First-principles data

crystal, space group, system, method, remark, "E_f − E_f,min for B sites, Ta-rich limit bounded by zero native defect formation energy [eV]", "E_f − E_f,min for B sites, Si-rich limit bounded by zero native defect formation energy [eV]", "defect formation energy relative to the lowest-energy B site, with chemical potentials halfway between their extremes [eV]"
TaSi₂, P6₂22, off-center B on the Ta site, GGA-PBEsol, not checked against measurements, 5.55, 0.07, 2.44